At the PBE force theorem, mean field level, La2Mn2Si2C (space group C2/m, No. 12) (transition: Néel) shows a mean-field Néel temperature by the force theorem of 638 K.

At the PBE force theorem, mean field level, LiRuWO6 (space group P-421m, No. 113) (transition: Néel) shows a mean-field Néel temperature by the force theorem of 204 K.

According to PBE force theorem, mean field, Mn2Au (space group I4/mmm) (transition: Néel) has a mean-field Néel temperature by the force theorem of 1784 K.